Simulation summary

Task: estimate the HSE06@PBE result for orthorhombic tridymite (SiO2) (C2221) (uniaxial strain ∥ [100]: +1.2%).
Answer: theoretical energy band gap 7.30 eV
When unstrained SiO2 (phase not stated) is measured, the band gap is 9.0 eV (indirect).

Q: What does PBE0@PBE give for BaSiO3 (Amm2) (ε_biax = +2% in the (001) plane)?
A: The theoretical energy band gap is 5.28 eV.

Task: estimate the WC result for TaNbV4 (F-43m).
Answer: theoretical energy band gap 0.00 eV

Task: estimate the DFT (PBEsol) result for PbBi5 (P-62m) (pressure: 3 GPa).
Answer: theoretical energy band gap 0.00 eV

Q: What does HSEsol give for Al2NP (P-6m2) (remark: doubtful: the step to a band edge, which was taken from another method's bands, may not hold here)?
A: The theoretical energy band gap is 0.00 eV.

Q: What does DFT (PBE) give for TiRu (Pm-3m) (lattice fixed to that of VRu)?
A: The theoretical energy band gap is 0.00 eV.
When unstrained TiRu (B2, Pm-3m) is measured, the band gap is 0 eV (a metal, no gap).

Q: What does HSE03 give for a two-dimensional crystal of SnSb2Te4?
A: The theoretical energy band gap is 0.68 eV.

Q: What does HSE06@PBE give for SnGa2O4 (Ama2)?
A: The theoretical energy band gap is 4.06 eV.

Q: What does HSE06@PBE give for Li2SnN2 (P-3m1)?
A: The theoretical energy band gap is 3.11 eV.

Q: What does r²SCAN0 give for SrSnZr2O6 (P4/mmm)?
A: The theoretical energy band gap is 5.10 eV.

Q: What does r2SCAN meta-GGA give for MgCd2Se3 (P21) (uniaxial strain ∥ [010]: +1%)?
A: The theoretical energy band gap is 1.73 eV.

Task: estimate the WC result for CaPbHf2O6 (P4/mmm).
Answer: theoretical energy band gap 3.01 eV